Ti5NbC3 [P31m]
functional: GFN1-xTB (tight binding)
wavenumber of the lowest-lying optical phonon at the Brillouin zone centre (negative if imaginary): 170.8 1/cm

Sn2CN4 [Aea2], uniaxial [001] strain of +2.4%
functional: r2SCAN
wavenumber of the lowest-lying optical phonon at the Brillouin zone centre (negative if imaginary): 36.16 1/cm
mean high-frequency relative permittivity: 4.066
directionally averaged long-wavelength refractive index: 2.016

LiYCl4 [C2/m]
functional: rVV10
G_VRH: 9.40 GPa
polycrystalline Young's modulus (Hill): 24.17 GPa
Poisson's ratio ν_H in the Hill approximation: 0.285

Ag3Ga3S3Te2Se [P31m]
functional: rVV10
volume per atom: 24.7 Å^3/atom

YGaSi2O7 [C2]
functional: r2SCAN
m_e*: 0.47 m_0

SrSnF6 [Fm-3m]
functional: HSE06
a-axis lattice constant: 8.768 Å
density ρ: 3.157 g/cm^3
mean NN distance: 2.024 Å
experiment: a = 8.594 Å (ordered ReO3 type, cubic, form listed for 953 K and below)

InGa2N2As [Imm2]
functional: r2SCAN
electronic density of states near the Fermi level (within about 0.4 eV): 0.099 states/eV per atom

PtGaGe [F-43m]
functional: vdW-DF3-opt2
electronic density of states near the Fermi level (within about 0.2 eV): 0.336 states/eV per atom
⟨v_F⟩: 9.052 10⁵ m/s

InGaAsSb [P4mm], (001) plane strained biaxially by +0.75%
functional: LDA
volume per atom: 24.9 Å^3/atom

Bi2Se3 [R-3c]
functional: PBEsol
G_VRH: 9.48 GPa
polycrystalline Young's modulus (Hill): 26.70 GPa
elastic stiffness constant C11: 60.75 GPa
elastic stiffness constant C12: 45.53 GPa
elastic stiffness constant C13: 42.58 GPa
experiment: Bi2Se3 (R-3m): Young's modulus = 58.6 GPa (film, polycrystalline, (00l)-textured, nanoindentation)

V2IrC [R3m]
functional: PET-OMAD-S (machine-learned potential)
wavenumber of the lowest-lying optical phonon at the Brillouin zone centre (negative if imaginary): 122.2 1/cm

Ga6AlAsSb6 [Imm2], +1% strain along the [100] axis, no transverse cell relaxation
functional: PET-OMAD-S (machine-learned potential)
E_strain: 0.806 meV/atom
uniaxial stress σ (positive in tension): 0.918 GPa